| crystal | symmetry | functional | remark | magnetic moment [μB per atom] |
|---|---|---|---|---|
| Sc4Mg | I4/mmm, #139 | r²SCAN+rVV10 | the magnetic order is undecided | 0.5 |
| La2AlTe | Cmcm | r²SCAN+rVV10 | the magnetic order is undecided | 0.1 |
| Ca7Ag16HgTe16 | C2 | PBEsol | - | 0.0 |
| Zr5GaSn3 | P63/mcm | r²SCAN | - | 0.0 |
| Hf24GaGe15 | Imm2, #44 | r²SCAN | - | 0.0 |
| Na2CdGe2Se6 | Cc, #9 | HSE06+D3 | - | 0.0 |
| Ag16Hg7RuSi8O32 | P1, #1 | r²SCAN | the magnetic order is undecided | 0.0 |
| ordered ZnTe0.2Se0.8 | I-4m2, #119 | r²SCAN+rVV10 | - | 0.0 |
| titanium diberyllide | P6/mmm, #191 | r²SCAN+rVV10 | - | 0.0 |
| LiPd6As | P4/mmm, #123 | r²SCAN | - | 0.0 |
| Rb2Ti2Se5 | C2/c | r²SCAN+rVV10 | - | 0.0 |
| Fe3NiSi | P2_13, #198 | r²SCAN | - | 1.7 |
| GdHg5 | Cmmm, #65 | r²SCAN | - | 0.0 |
| stannite-type Cu2HgSnSe4 | - | HSE06 | - | 0.0 |
| Ag2HgI2 | C2/m, #12 | optB86b-vdW | - | 0.0 |
| DyNi4As3 | P4/mmm, #123 | r²SCAN | 4f moments left out | 0.0 |
| NiGa2 | I4/mmm, #139 | r²SCAN | - | 0.0 |
| Zn8Si8Sb3As12P | C2, #5 | r²SCANh | - | 0.0 |
| Cu4GaP10 | R3m, #160 | r²SCAN | - | 0.0 |
| Pb5V3O12F | P6_3/m, #176 | r²SCAN | - | 0.0 |
| V3BO6 | Pnma, #62 | r²SCAN+U | - | 0.6 |
| Ge2V2O7 | C2/c, #15 | r²SCAN+U | - | 0.0 |
| Ba3SnO5 | I4/mcm | r²SCAN | - | 0.0 |
| LaRh2In2 | P4/nmm, #129 | r²SCAN | - | 0.0 |